First-principles data

pristine tantalum (100) surface, recoil ejection of Ta from the surface, Ta PKA (outermost, 9 Ta–Ta bonds to the surface), E_PKA = 9.841 eV at 0° to the outward normal, 0.87 nm² cell, 0 K, 1 trajectory
functional: r²SCAN molecular dynamics
maximum force opposing ejection of the Ta atom: 3.87 eV/Å
tantalum height increase Δh at peak force: 0.61 Å
outgoing angle θ_out measured from the normal as the Ta gets clear of the surface: 1 °
parallel kinetic energy E_∥ of Ta on clearing the surface: 0.00 eV
E_k(slab) when the Ta gets clear of the surface: 0.22 eV
maximum atomic displacement in the slab as the Ta atom clears the surface: 0.31 Å